{"formula": "monoclinic ordered ZnSiSb0.5As1.5", "sg": "C2, No. 5", "case": "Al substituting for Zn (Al_Zn)", "xc": "r2SCAN with HSE06 band edges", "(+1/0) CTL above the VBM [eV]": 1.37, "(+1/0) CTL below the CBM [eV]": 0.01}
{"formula": "monoclinic ordered Hf0.5Zr0.5O2", "sg": "Pc, No. 7", "case": "complex of Sc substituting for Hf and an O monovacancy (Sc_Hf–V_O), ordered mixed crystal", "xc": "DFT-HSE06", "(-1/-2) CTL above the VBM [eV]": 5.32, "(-1/-2) CTL below the CBM [eV]": 0.27, "(-2/-3) CTL above the VBM [eV]": 5.35, "(-2/-3) CTL below the CBM [eV]": 0.23}